Computed values

## In₂Rh₃La₅ (I2₁3, No. 199)
r²SCAN results
reflectance (450 nm): 52 %
reflectance (550 nm): 49 %
reflectance (633 nm): 45 %
reflectance (650 nm): 45 %

## AgHg2InSe4 (I-42m)
r²SCAN+rVV10 results
reflectance (450 nm): 27 %
reflectance (550 nm): 33 %
reflectance (633 nm): 31 %
reflectance (650 nm): 30 %

## Ir₇Ti₄Si₆ (Im3̄m, No. 229)
r²SCAN results
reflectance (450 nm): 51 %
reflectance (550 nm): 51 %
reflectance (633 nm): 55 %
reflectance (650 nm): 54 %

## Sn₂Ga₂Ag (P4/mbm, No. 127)
r²SCAN results
reflectance (450 nm): 82 %
reflectance (550 nm): 80 %
reflectance (633 nm): 81 %
reflectance (650 nm): 81 %

## Ga₂La₂Te (R3̄m, No. 166)
r²SCAN+rVV10 results
reflectance (450 nm): 39 %
reflectance (550 nm): 45 %
reflectance (633 nm): 50 %
reflectance (650 nm): 49 %

## PtNiP (P2₁/m, No. 11)
r²SCAN results
reflectance (450 nm): 45 %
reflectance (550 nm): 47 %
reflectance (633 nm): 54 %
reflectance (650 nm): 55 %

## PdMgEu (Pnma, No. 62)
r²SCAN results
reflectance (450 nm): 50 %
reflectance (550 nm): 59 %
reflectance (633 nm): 61 %
reflectance (650 nm): 61 %

## AuRhLaSi₂ (I4̄m2, No. 119)
r²SCAN results
reflectance (450 nm): 39 %
reflectance (550 nm): 44 %
reflectance (633 nm): 48 %
reflectance (650 nm): 49 %